Ag1 Mg5 Ni4 in P4/mmm; r2SCAN; field gradient Vzz (Ag): 1.81 ×10²¹ V/m²; field gradient's asymmetry (Ag): 0.00
La2Ge3Si in Pmm2; r2SCAN; plasma frequency: 4.67 eV; rms Fermi velocity: 6.02 ×10⁵ m/s; resistivity times mean free path: 15.0 ×10⁻¹⁶ Ω m²; lowest plasma frequency: 3.29 eV; highest plasma frequency: 5.89 eV; resistivity times mean free path along best axis: 10.5 ×10⁻¹⁶ Ω m²
Ga1 Ir2 Ni1 in P4/mmm; r2SCAN; bulk modulus: 263 GPa
Mn3 Pd1 Pt12 in P4/mmm; r2SCAN; elastic constant (C11): 312 GPa; elastic constant (C12): 194 GPa; elastic constant (C13): 189 GPa; elastic constant (C33): 317 GPa; elastic constant (C44): 106 GPa; elastic constant (C66): 112 GPa
Ge2 Nd1 Ru2 in I4/mmm; r2SCAN; bulk modulus: 136 GPa
As2 Ba5 O1 Se1 in Cmc21; r2SCAN+rVV10; bulk over shear modulus: 1.96; longitudinal sound speed: 3.25 km/s; transverse sound speed: 1.79 km/s; mean sound speed: 2.00 km/s; Debye temperature: 185 K; minimum lattice thermal conductivity: 0.37 W/(m K)
Al2 Sc8 Sn1 in C2/m; r2SCAN; log moment slope with log volume: 0.12; hydrostatic bulk modulus: 68.1 GPa
K1 O8 P2 U1 in R-3; r2SCAN+U; other spins edge below the valence band top: 0.18 eV; other spins edge above the conduction band bottom: 0.15 eV